First-principles data

crystal, symmetry, case, functional, remark, result, measured
K2YSbTe4, P2/m, "point defect Bi_{Te} (next to 2 Sb and 1 Y), 1 in 16", r²SCAN, -, lattice parameter along the a axis 7.834 Å; cell parameter along the b axis 4.483 Å; cell parameter along the c axis 8.605 Å; mean distance between the dopant and its 3 nearest neighbours 3.077 Å; volume change per atom 0.501 %, -
B3 MgSe, -, "point defect Te_{Se}, 1 in 27", r²SCAN, -, lattice parameter along the a axis 5.966 Å; mean distance between the dopant and its 4 nearest neighbours 2.737 Å; volume change per atom 0.958 %, -
magnesium mercury zinc sulfide MgHgZn4S6, P3m1, -, HSE06, -, lattice parameter along the a axis 3.913 Å; cell parameter along the c axis 19.31 Å, -
ruthenium iridium silicide RuIr3Si2, Pmc21, -, r²SCAN, -, lattice parameter along the a axis 3.981 Å; cell parameter along the b axis 7.560 Å; cell parameter along the c axis 5.312 Å, -
Cu3PSe4, P-43m, -, r²SCAN, -, lattice parameter along the a axis 5.476 Å, -
tin silicide Sn2Si3, I-4m2, "point defect B_{Si} (site 1 of 3), 16.7% B", r²SCAN, -, lattice parameter along the a axis 4.008 Å; cell parameter along the c axis 29.48 Å; mean distance between the dopant and its 4 nearest neighbours 2.276 Å; volume change per atom -7.717 %, -
Mg12In3Ga intermetallic, P4/mmm, "point defect Al_{Mg} (site 4 of 5), 1 in 48", r²SCAN, -, lattice parameter along the a axis 4.396 Å; cell parameter along the c axis 17.88 Å; mean distance between the dopant and its 12 nearest neighbours 3.108 Å; volume change per atom -0.419 %, -
Pt3Ni4Al7 intermetallic, P4/mmm, "point defect Ga_{Al} (site 4 of 4), 14.3% Ga", r²SCAN, -, lattice parameter along the a axis 2.952 Å; cell parameter along the c axis 20.74 Å; mean distance between the dopant and its 14 nearest neighbours 2.674 Å; volume change per atom 0.170 %, -
Mo6Cr7 intermetallic, R-3m, -, PBEsol, -, lattice parameter along the a axis 4.778 Å; cell parameter along the c axis 26.12 Å; density 9.066 g cm⁻³; mean nearest-neighbor separation 2.485 Å; separation of the closest pair of atoms 2.372 Å, -
MnIn2GeO6, R3, -, r²SCAN, -, lattice parameter along the a axis 5.309 Å; cell parameter along the c axis 14.08 Å, -
lanthanum rhodium phosphide LaRhP, I41md, -, r²SCAN, -, lattice parameter along the a axis 4.144 Å; cell parameter along the c axis 14.36 Å, a = 4.185 Å
Y2CSe, P63/mmc, "point defect Cl_{Se}, 1 in 8", r²SCAN, -, lattice parameter along the a axis 3.751 Å; cell parameter along the c axis 13.27 Å; mean distance between the dopant and its 6 nearest neighbours 2.983 Å; volume change per atom -0.611 %, -
strontium lead fluoride Sr5Pb3F, Fmmm, -, r²SCAN, -, lattice parameter along the a axis 12.34 Å; cell parameter along the b axis 12.34 Å; cell parameter along the c axis 15.95 Å, -
sodium calcium lutetium hydride NaCaLuH6, P-6, -, r²SCAN, -, lattice parameter along the a axis 5.748 Å; cell parameter along the c axis 3.383 Å, -
Ag2Al2S3Se, C2, "point defect P_{S} (site 1 of 2), 1 in 12", r²SCAN, -, lattice parameter along the a axis 12.04 Å; cell parameter along the b axis 5.768 Å; cell parameter along the c axis 5.814 Å; mean distance between the dopant and its 4 nearest neighbours 2.378 Å; volume change per atom 0.266 %, -
zirconium tin selenide ZrSnSe4, Pmn21, "point defect Ti_{Zr}, 1 in 4", r²SCAN+D3(BJ), -, lattice parameter along the a axis 3.766 Å; cell parameter along the b axis 6.645 Å; cell parameter along the c axis 12.38 Å; mean distance between the dopant and its 6 nearest neighbours 2.600 Å; volume change per atom -1.800 %, -
Mg9In2Al, P4/mmm, -, r²SCAN, -, lattice parameter along the a axis 4.439 Å; cell parameter along the c axis 13.22 Å, -
ZrCuAl intermetallic, P31m, -, r²SCAN, -, lattice parameter along the a axis 6.574 Å; cell parameter along the c axis 3.967 Å, -
Ru2PtCoAl4 intermetallic, P4/mmm, -, PBEsol, -, lattice parameter along the a axis 4.206 Å; cell parameter along the c axis 5.873 Å; density 9.016 g cm⁻³; mean nearest-neighbor separation 2.553 Å; average distance from Co to its 8 nearest neighbors 2.590 Å, -
Cs3TeO4F, P-43m, -, HSE06, -, lattice parameter along the a axis 6.213 Å, -
HfFe6Zn6 intermetallic, C2/m, -, r²SCAN, -, lattice parameter along the a axis 9.783 Å; cell parameter along the b axis 8.563 Å; cell parameter along the c axis 4.840 Å, -
HMnNiO3, Cmc21, "point defect Ag_{Mn}, 1 in 4", HSE06, -, lattice parameter along the a axis 2.882 Å; cell parameter along the b axis 14.68 Å; cell parameter along the c axis 5.318 Å; mean distance between the dopant and its 5 nearest neighbours 2.116 Å; volume change per atom 2.167 %, -
barium tungsten oxide BaWO4, P21/m, -, r²SCAN, -, lattice parameter along the a axis 4.266 Å; cell parameter along the b axis 5.743 Å; cell parameter along the c axis 7.553 Å, -
cubic TiS2, Fd-3m, -, r²SCAN, -, lattice parameter along the a axis 9.810 Å, -
Mn3FeP2, Pmc21, -, PBEsol, -, lattice parameter along the a axis 3.564 Å; cell parameter along the b axis 6.461 Å; cell parameter along the c axis 5.643 Å, -
magnesium vanadium iodide MgVI4, R-3m, -, r²SCAN+D3(BJ), -, lattice parameter along the a axis 4.116 Å; cell parameter along the c axis 40.94 Å, -
Ta3Mo8, C2/m, "W substituting for Ta (site 2 of 2), 1 in 9", r²SCAN, -, lattice parameter along the a axis 13.14 Å; cell parameter along the b axis 4.500 Å; cell parameter along the c axis 6.946 Å; mean distance between the dopant and its 8 nearest neighbours 2.756 Å; volume change per atom -0.325 %, -
P2Se, P21/m, "point defect I_{Se}, 1 in 8", r²SCAN+D3(BJ), -, lattice parameter along the a axis 5.269 Å; cell parameter along the b axis 3.414 Å; cell parameter along the c axis 7.587 Å; mean distance between the dopant and its 2 nearest neighbours 2.812 Å; volume change per atom 2.968 %, -
2H delafossite AgAlO2, -, "point defect Au_{Al}, 1 in 8", r²SCAN, -, lattice parameter along the a axis 2.931 Å; cell parameter along the c axis 12.32 Å; mean distance between the dopant and its 6 nearest neighbours 2.130 Å; volume change per atom 4.161 %, -
rock-salt SnTe, Fm-3m, "N substituting for Te, 1 in 16", r²SCAN, -, lattice parameter along the a axis 6.354 Å; mean distance between the dopant and its 6 nearest neighbours 3.003 Å; volume change per atom -0.814 %, -
magnesium manganese chloride MgMn2Cl6, C2/m, -, r²SCAN+rVV10, not the ground state, lattice parameter along the a axis 15.71 Å; cell parameter along the b axis 3.653 Å; cell parameter along the c axis 7.191 Å; density 2.853 g cm⁻³; mean nearest-neighbor separation 2.515 Å; β (conventional cell) 101.9 degrees, -
MgPt2 intermetallic, I41/amd, "point defect Al_{Mg}, 1 in 8", r²SCAN, -, lattice parameter along the a axis 3.912 Å; cell parameter along the c axis 23.95 Å; mean distance between the dopant and its 12 nearest neighbours 2.781 Å; volume change per atom -0.637 %, -